We ran r2SCAN on Cu solute atom in the Σ9 (114)/[11̄0] symmetric tilt GB of face-centred cubic Ir (A = 1.25 nm² per solute) (remark: not checked against measurements; the parted cell's thin grains changed as it relaxed) and found that its free-surface segregation energy, ΔE_seg^FS, relative to substitutional solute in bulk Ir, with the solute where cleavage leaves it (negative = segregation favored) is -0.77 eV.
We ran r2SCAN on Ag at the Ir(111)/TiN(111) coincidence interface with Ti-terminated TiN (A = 1.02 nm² per solute, coincidence lattice of 16:13 surface meshes, azimuthal rotation 13.9°, TiN strained by 0.8% and 0.8%) (remark: not checked against measurements; an idealized interface, with no sites tried inside the TiN; the conductor would break within itself first) and found that its surface segregation energy, substitutional solute in bulk Ir to the TiN fracture surface, negative if bound is -1.71 eV.